Computed values

monoclinic Ba2ZnGa3 (Cm, no. 8) by r2SCAN => worst-axis resistivity scaling figure of merit ρ0 × λ 27.6 ×10⁻¹⁶ Ω m²